Pu2Ni2Sn intermetallic [P4/mbm, tetragonal], (100) surface, t_film = 10.5 Å
functional: GGA-PBEsol
remark: not the ground state
electron work function: 3.0 eV